ZrFe4Pd (space group F-43m, #216) by DFT (r2SCAN) -> interband ε2 (3 eV) 13, interband ε2 (5 eV) 9.1